r²SCAN+rVV10 run on freestanding (010)-oriented monoclinic HfO₂ (P21/c) thin film with a thickness of 6 cation layers, H₂O adsorbed on both faces, 4 per 26 Å² on each (remark: not checked against measurements; some molecules are loosely bound and turn easily; sensitive to the arrangement of H; the k-mesh can miss a band edge) finished: electron affinity (from the bulk band edge, mean of both faces) = 1.06 eV
r²SCAN+rVV10 run on freestanding ZrO₂ membrane with (110) faces and 4 cation layers, derived from the centrosymmetric Pbcn polymorph, top and bottom surfaces each with 3 H₂O added per 39 Å², Miller indices of the 5.0 × 5.6 × 5.2 Å cell (remark: not checked against measurements; the Pbcn crystal isn't quite a minimum; it may have no barrier to the lower form; some molecules are loosely bound and turn easily; sensitive to the arrangement of H; only metastable; the k-mesh can miss a band edge) finished: electron affinity (from the bulk band edge, mean of both faces) = 2.25 eV